Simulation summary

At the r²SCAN level, the 119Sn Mössbauer spectrum of Ag6Sn (R-3m) shows a Sn IS vs. CaSnO3 or SnO2 of 2.06 mm/s.
According to r²SCAN, the 119Sn Mössbauer spectrum of Sc3Ni2RhSn3 (P-62m) has a Sn IS vs. CaSnO3 or SnO2 of 1.60 mm/s, a QS(Sn) of -0.84 mm/s, a principal EFG component Vzz at the Sn site of 9.92 ×10²¹ V/m² and an electric field gradient asymmetry η at the tin nucleus of 0.40.
According to r²SCAN, the 119Sn Mössbauer spectrum of SnZn11 (I41/amd) has a Sn IS vs. CaSnO3 or SnO2 of 3.46 mm/s, a QS(Sn) of 0.45 mm/s, a principal EFG component Vzz at the Sn site of -5.39 ×10²¹ V/m² and an electric field gradient asymmetry η at the tin nucleus of 0.00.
At the r2SCAN+rVV10 level, the 119Sn Mössbauer spectrum of Se4SnY2 (Fd-3m) shows a Sn IS vs. CaSnO3 or SnO2 of 3.82 mm/s and a QS(Sn) of 0.00 mm/s.
According to r²SCAN, the 119Sn Mössbauer spectrum of In2Sn (C2/m) has a Sn IS vs. CaSnO3 or SnO2 of 2.53 mm/s, a QS(Sn) of 0.46 mm/s, a principal EFG component Vzz at the Sn site of -5.37 ×10²¹ V/m² and an electric field gradient asymmetry η at the tin nucleus of 0.51.
At the r²SCAN level, the 119Sn Mössbauer spectrum of C2SSnTi4 (P-6m2) shows a Sn IS vs. CaSnO3 or SnO2 of 2.05 mm/s, a QS(Sn) of 2.51 mm/s, a principal EFG component Vzz at the Sn site of -30.3 ×10²¹ V/m² and an electric field gradient asymmetry η at the tin nucleus of 0.00.
According to r2SCAN+rVV10, the 119Sn Mössbauer spectrum of As6Ca5Sn2 (Pbam) has a Sn IS vs. CaSnO3 or SnO2 of 1.65 mm/s, a QS(Sn) of 0.23 mm/s, a principal EFG component Vzz at the Sn site of -2.55 ×10²¹ V/m² and an electric field gradient asymmetry η at the tin nucleus of 0.74.
At the r2SCAN+rVV10 level, the 119Sn Mössbauer spectrum of Na2Se4SnZr (P2/m) shows a Sn IS vs. CaSnO3 or SnO2 of 3.66 mm/s, a QS(Sn) of -0.16 mm/s, a principal EFG component Vzz at the Sn site of 1.96 ×10²¹ V/m² and an electric field gradient asymmetry η at the tin nucleus of 0.00.
At the r²SCAN level, the 119Sn Mössbauer spectrum of ZrCoSn (Pnma) shows a Sn IS vs. CaSnO3 or SnO2 of 1.53 mm/s, a QS(Sn) of -0.96 mm/s, a principal EFG component Vzz at the Sn site of 11.2 ×10²¹ V/m² and an electric field gradient asymmetry η at the tin nucleus of 0.46.
At the r²SCAN level, the 119Sn Mössbauer spectrum of AgCu2Sn (Fm-3m) shows a Sn IS vs. CaSnO3 or SnO2 of 1.75 mm/s and a QS(Sn) of 0.00 mm/s.
At the r2SCAN+rVV10 level, the 119Sn Mössbauer spectrum of F2H4N2Sn (C2/m) shows a Sn IS vs. CaSnO3 or SnO2 of 0.26 mm/s, a QS(Sn) of -1.19 mm/s, a principal EFG component Vzz at the Sn site of 14.2 ×10²¹ V/m² and an electric field gradient asymmetry η at the tin nucleus of 0.22.
At the r²SCAN level, the 119Sn Mössbauer spectrum of Ir2La3PdSn3 (P-62m) shows a Sn IS vs. CaSnO3 or SnO2 of 1.84 mm/s, a QS(Sn) of -0.83 mm/s, a principal EFG component Vzz at the Sn site of 9.95 ×10²¹ V/m² and an electric field gradient asymmetry η at the tin nucleus of 0.08.